Calculated properties

| Crystal | Space group | Case | Functional | Remark | Result |
|---|---|---|---|---|---|
| Hg2OI | No. 15 | 2D sheet, 1L | vdW-DF-cx | doubtful: the cell's symmetry or starting geometry may have kept it from a lower structure | computed energy band gap 1.57 eV |
| ThAg2 | No. 191 | (11-20) surface, 4.8 Å thin film | PET-MAD-S 1.6 (machine-learned potential) | - | γ_surf 1.21 J m⁻² |